Within r2SCAN+rVV10 with HSE06 band edges, S substituting for Cl (S_Cl) in trigonal Tb2SiCl2 in P-3m1, No. 164 (in the growth regime where the defect forms most readily) is found to have a defect formation energy at mid-gap of 1.84 eV.